First-principles data

Formula	Symmetry	Theory	ΔE_f [eV atom⁻¹]
Ag3Sn6As	P21/m	DFT (r2SCAN)	0.04
LaFeGeO5	C2/c	DFT (r2SCAN)	-2.44
LaBiZnO4	P21/c	r²SCAN+rVV10	-2.26
SbAsS3	P-1	DFT (r2SCAN)	-0.21
Ni2InAlO5	P-1	r²SCAN+U	-1.99
TaSi	Pnma	DFT (r2SCAN)	-0.52
CaGeO2(O2)	P21/c	r²SCAN+rVV10	-2.08
AuGaZrO4	P31m	DFT (r2SCAN)	-2.26